[rev-vdW-DF2] reaction H2* + Cl* → HCl* + H* on Ru(0001) precovered with 6.9 Cl per nm², periodic surface cell of 1.02 square nanometres (remark: this method missed its lab check on clean surfaces' barriers; an adsorbed state may be short-lived): reverse activation barrier from the separately adsorbed products = 0.84 eV
[RPBE//rev-vdW-DF2] SiCH3(ads) → CH3(ads) + Si(ads) on Mo(110) at a C precoverage of 12.5 nm⁻², periodic surface cell of 1.12 square nanometres (remark: the surface itself rearranges; the layer rearranges into a lower form than its reference; an adsorbed state may be short-lived; the layer has a lower arrangement that the search missed; the barrier may be too high, as the path starts above the reactants' lowest state; counts from the reactant's rearranged layer; the top may be too high, as its layer is in a higher form than the reactant's; may include a further rebuilding of the surface; the barrier may be too low, as DFT didn't follow the whole path): reverse activation barrier from the separately adsorbed products = 2.59 eV